We ran HISS on monoclinic Ge₃Si₆C (Cm, No. 8) (-3% uniaxial strain along [001]) and found that its average volume per atom is 18 Å3/atom.

When cubic Ru₂ZrSc (Fm3̄m, No. 225) is calculated with PBEsol, the formation energy per atom is -0.6 eV per atom.

We ran r²SCAN on tetragonal Al₂CuMo (P4/mmm, No. 123) and found that its mass density is 6.353 g cm⁻³, its average nearest-neighbor distance is 2.655 angstrom, its lattice parameter a is 3.991 angstrom, its unit cell dimension c is 3.503 angstrom and its ⟨d_NN⟩ (Mo site, 12-fold coordination) is 2.711 angstrom.

We ran PET-OMat-S (machine-learned potential) on Y2N (I41/amd) (remark: without LO-TO splitting) and found that its ω_max(Γ) is 370 1/cm.

When orthorhombic PbSn₂SiO₈ (Cmm2, No. 35) is calculated with HSE06, the calculated band gap is 2.1 eV.

When K2SnBr4 (C2/m) is calculated with optPBE-vdW (remark: doubtful: it relaxed to a cell whose proportions differ from the given one's by over 8%), the transverse elastic wave velocity in the polycrystal is 1.428 km s⁻¹ and the Debye characteristic temperature from elastic data is 144.9 K.

We ran PET-OMat-S+D3(BJ) (machine-learned potential) on tetragonal Ba₂IBr₃ (P4̄m2, No. 115) and found that its transverse elastic wave velocity in the polycrystal is 1.311 km s⁻¹ and its Debye characteristic temperature from elastic data is 128.1 K.

When HgAl4As4Se (R3m) is calculated with HSE06, the calculated band gap is 1.9 eV.